{"compound": "EuGe2-type barium disilicide", "system": "C_i^{×} defect, Si-rich case, periodic cell with 27 atoms", "method": "AM05", "remark": "doubtful: it includes the strain energy of another functional's geometry", "formation energy E_f [eV]": 2.2}
{"compound": "CaCu3O4", "space_group": "#223", "system": "V_O^{×} defect, simulation box of 32 atoms", "method": "r²SCAN", "N(E) within ~0.4 eV of E_F [states/eV per atom]": 0.380}
{"compound": "KCu2NbSe4", "space_group": "#6", "system": "Sb_Se defect (next to 1 Cu and 1 Nb), on 1 of 16 sublattice sites", "method": "r²SCAN+D3(BJ)", "net spin magnetization integrated over the cell [μ_B]": 1, "maximum local spin moment [μ_B]": 0.244}
{"compound": "V4Cr5(110) slab", "space_group": "#139", "system": "slab thickness = 18.3 Å", "method": "r²SCAN", "surface energy σ [J/m^2]": 3.1}